First-principles data

Sc2Ir3Zn in P-3m1 by rev-vdW-DF2 -> computed Eg 0.00 eV
CaGeN₂ in I4̄2d, #122 by DFT-PBEsol -> computed Eg 2.77 eV
wurtzite boron nitride, under uniaxial strain of +2.4% in the [11̄00] direction, other dimensions fixed by B3LYP -> computed Eg 7.35 eV; vs measured: unstrained BN (phase not stated): band gap = 6.0 eV
BiMoSb in I4/mmm, #139, (001) in-plane biaxial strain of +1% by HSE06+D3(BJ) -> computed Eg 0.00 eV
Al₂SeTe₃Zn in P1, #1 by DFT (LDA) -> computed Eg 1.48 eV
HfNiZr₂ in P4/mmm, #123 by DFT-HSE06 -> computed Eg 0.00 eV
KLiNb₂O₆ in R3, #146 by AM05 (remark: doubtful) -> computed Eg 2.54 eV
aluminum diboride (AlB₂) in P6/mmm, #191, uniaxial strain ε = -1.2% along [112̄0] by SG4 -> computed Eg 0.00 eV
Ag₂CdSe₄Sn in I4̄2m, #121 by HISS -> computed Eg 1.20 eV
wurtzite MgSe in P63mc by SCAN -> computed Eg 3.36 eV; vs measured: MgSe (zinc blende, F-43m): band gap = 4.05 eV (300 K)
Lu₂MgZn in Fm3̄m, #225 by HISS -> computed Eg 0.00 eV
As₄BeCdSn₂ in I4̄, #82 by TPSSh -> computed Eg 0.69 eV